Calculated properties

According to HSE, As4Be2GeSn in No. 82 (-1% biaxial strain in the (001) plane) has a calculated energy band gap of 1.3 eV.
At the MACE-MPA-0 (machine-learned potential) level, C3V5W in No. 156 shows a B_0 of 252 GPa.